DFT results

Within RPA@r2SCAN, Ti2H (space group C2/m, monoclinic) is found to have an E_f of -0.18 eV per atom.
Within DFT-PBEsol, Li3UO4 (space group I4/mmm, tetragonal) is found to have a mean atomic volume of 10.3 Å3/atom.
Within DFT (r2SCAN), ZnO (zinc oxide) (space group F-43m, cubic) is found to have an ω_max(Γ) of the simulation cell of 552.6 cm⁻¹.
Within SCAN, NiCu2Ag2 (space group Cm, monoclinic) (remark: doubtful: it includes the strain energy of another functional's geometry) is found to have an energy of mixing ΔE_mix (reference states: NiCu4 and NiAg4, both in space group I4/m) of 81.58 meV per atom.
When unstrained LiInTe2 (tetragonal, I-42d) is measured, the density is 4.87 g/cm³. LiInTe2 (space group P-3m1) (-0.75% uniaxial strain along [11-20]) was studied in hybrid DFT (HSE06), where its length of lattice vector a equals 4.234 Å, its cell parameter along the c axis equals 6.952 Å, its density ρ equals 5.833 g/cc, its nearest-neighbor distance averaged over all atoms equals 2.980 Å, its minimum first-shell coordination distance d_min of Li equals 3.007 Å and its longest Li–X distance (X = first-shell neighbor) equals 3.016 Å.
Within DFT (r2SCAN), Sn6PbSi3 (space group R3m, rhombohedral) is found to have a mean atomic volume of 31.0 Å3/atom.
Within DFT-PBEsol, CuAg3 (space group Pm-3m) is found to have a bulk resistivity at room temperature of 2.4 μΩ-cm.
Within hybrid DFT (HSE06), LiScRhP (space group F-43m) is found to have a mean atomic volume of 13.7 Å3/atom.